{"formula": "LaLuAl2O6", "sg": "I-42m", "xc": "DFT-LDA", "orientationally averaged effective hole mass (harmonic average) [m_0]": 1.090}
{"formula": "GeSi2O6", "sg": "C2", "case": "nitrogen substitutional on oxygen (site 2 of 3), 4.17% N doping", "xc": "GGA-PBE", "net magnetic moment of the simulation cell (spin only) [μ_B]": 1, "highest spin moment of any atom [μ_B]": 0.302}
{"formula": "AgBiAsI(11-20) surface", "sg": "R3m", "case": "8.3 Å thick film", "xc": "GGA-PBE", "remark": "doubtful: the cells may differ in a second way, such as a distortion that only some of them made, so their differences needn't come from the stated change", "valence band maximum below the vacuum level [eV]": 5.01}
{"formula": "Ga2OSTe", "sg": "Imm2", "case": "I substituting for Te (site 2 of 2), 1 in 6", "xc": "GGA-PBEsol", "ΔE_sub [eV]": 0.90}
{"formula": "iron oxychloride (FeOCl)", "sg": "Pmmn", "case": "two-dimensional crystal, thickness 1 layer", "xc": "rVV10", "remark": "not the ground state", "average nearest-neighbor distance [angstrom]": 2.063, "thickness t measured between outermost atomic centres [angstrom]": 5.238, "lattice parameter a [angstrom]": 3.310, "unit cell dimension b [angstrom]": 3.734}
{"formula": "BiSb3Se2Te4", "sg": "Cm", "case": "neutral bismuth on the selenium site (6-fold site), 30-atom simulation cell", "xc": "PBEsol0", "calculated electronic gap between occupied and empty levels [eV]": 0.000}
{"formula": "epsilon-FeSi", "sg": "P213", "case": "(001) surface, 11.1 Å film", "xc": "GGA-PBEsol", "remark": "doubtful", "work function Φ [eV]": 4.65}
{"formula": "InGaAlAs3", "sg": "P3m1", "xc": "GGA-PBE", "remark": "doubtful: the gap is so narrow that the bands may be inverted", "electron effective mass [m_0]": 0.03}